Simulation summary

nickel monosilicide (space group Pnma), Co randomly substituted for Ni, 3.1 per 100 lattice sites, or 6% of the Ni sites; r²SCAN on PBEsol geometries; Fermi-level DOS per atom 0.26 states/(eV atom)
F-43m InAs containing 5.6×10²⁰ cm⁻³ of Ca_In defects (3.12% of In sites), periodic array of neutral dopants, at the undoped r2SCAN+rVV10 lattice, no spin-orbit coupling; TASK on r²SCAN geometries (remark: not checked against measurements); doped-to-undoped band velocity ratio at the Fermi surface, corrected for supercell band folding 0.86; fraction of spectral weight remaining in the unfolded band at the Fermi surface (FS) 90 %; Ca-derived fraction of the band at the Fermi level EF 2.0 %; fraction of the band on the replaced host atom prior to doping, at the Fermi surface 0.8 %
reaction C2* → 2 C* on Al/Co-terminated CoAl(110) precovered with 6.6 AlCl per nm², 0.91 nm² cell; harmonic transition-state theory on optB88-vdW//rev-vdW-DF2 (remark: the same calculation in rev-vdW-DF2 missed its lab check on clean surfaces' barriers); log10 of the forward rate coefficient in s⁻¹ at 200 °C -11.8; log10 of the forward rate coefficient in s⁻¹ at 300 °C -7.5; log10 of the forward rate coefficient in s⁻¹ at 400 °C -4.5; lg(k_rev/s⁻¹) at 300 °C, site-normalised, unit coverages -6.9
aqueous [Ge(C2H4O2)(OH)(H2O)]⁺, distorted trigonal pyramidal, singlet, ligand bound by 1 carboxyl O, protonated at carboxyl O; ligand, in any protonation state: acetate; B3LYP-D4/C-PCM with no outer waters; maximum harmonic frequency ω_max 3771 cm^-1
dinickel silicide (space group Pnma), Co2Si-type structure, axes b < a < c, in shear on (101) along [010], other stresses relaxed; DFT-r2SCAN; shear force per unit deformed area at 1.4% shear strain 1.06 GPa; shear force per unit deformed area at 3.5% shear strain 2.68 GPa; shear force per unit deformed area at 7% shear strain 5.24 GPa; shear force per unit deformed area at 10.5% shear strain 7.36 GPa; shear force per unit deformed area at 14% shear strain 8.74 GPa; shear force per unit deformed area at 17.5% shear strain 9.51 GPa
Hf–O bond cleavage of the Hf(OH)3–OZr(OH)3 cluster (a doped/mixed HfO2 model) by HF2⁻ in water, 3 further explicit waters, etchant at 1 mol/L, a path on which the metal first binds the new group; ωB97M-V/SMD//B3LYP-D4 (remark: this method missed its lab check; includes the metal's uptake of water; the metal may hold too few waters; forms with a further bridge, which can be much lower, were left out); E_elec(PC) rel. to isolated reactants -226.0 kJ mol⁻¹
α-bismuth telluride, interstitial argon atom; r²SCAN+rVV10; nearest-neighbour Ar–Te distance, charge state 0 3.15 Å
Cu(111) (clean surface), C atom (bonded to 3 H and C; one of 12 alike) of intact adsorbed Hf(OtBu)4, coverage 0.67 per nm²; r²SCAN ΔSCF on r²SCAN+rVV10 geometries (remark: not checked against measurements; a charge-transfer final state, so the main line may lie higher); core-level C 1s binding-energy shift (relative to C bonded to 3 H and C in gaseous Hf(OtBu)4, after adding the adsorbate-free surface's work function) -0.43 eV; final-state (screening) part of the C 1s shift (relative to C bonded to 3 H and C in gaseous Hf(OtBu)4, after adding the adsorbate-free surface's work function) -1.56 eV
Ru(0001) (clean), band of the symmetric C-H stretch of CH3 bonded to C (2 modes per cell) at the reacting site after the step ZnEt2 → ZnEt* + Et*, 1.0 nm² cell; r²SCAN+rVV10 (remark: the product may have lower forms); mean bond length ⟨r⟩ of the stretching bonds 1.096 Å; Cartesian IFC between the bonded atoms in the bond direction 29.0 eV/Å²
diffusion of the pair of substitutional S and a vacancy on Ni sites along the coincidence interface of NiAl(110) with Si-terminated 3C-SiC(111), matched at 10:14 surface cells, rotated by 10.9°, SiC strained by 1.4% and -0.6%; DFT-r2SCAN (remark: this method missed its lab check; an idealized interface); E_segr vs the same defect in bulk NiAl (<0 = bound) -2.70 eV
elementary step MoO2(acac)2(ads) → MoO(acac)2(ads) + O(ads) on H-precovered Mo(110) (4.6 H per nm²), 1.75 nm² cell, acac: acetylacetonate; harmonic transition-state theory on optB88-vdW//rev-vdW-DF2 (remark: the same calculation in rev-vdW-DF2 missed its lab check on clean surfaces' barriers; may be too fast, as any rise to the separated fragments isn't counted); base-10 logarithm of the reaction probability per incident gas molecule at 300 °C, if not blocked by the layer 0.0
hydroxylated m-HfO2(-111) slab with 2.3 singly coordinated and 2.3 bridge-bonded OH groups per nm² of surface, surface O atom (bonded to H and Hf, and to Cu of the adsorbate; 0.1 Å above the adsorbate-free surface's top heavy atom) beside the adsorbed product of the step O-H* + Cu(hfac)(vtms) → O-Cu(vtms)* + Hhfac (vtms = vinyltrimethylsilane), coverage 0.76 per nm²; PBEsol ΔSCF on r²SCAN+rVV10 geometries (remark: its lab check passed, but had no case like this; the product may have lower forms); O 1s binding energy (referenced to the vacuum level of the adsorbate-free surface, calibrated to one measured line) 536.60 eV; O 1s binding energy shift relative to the substrate peak 1.25 eV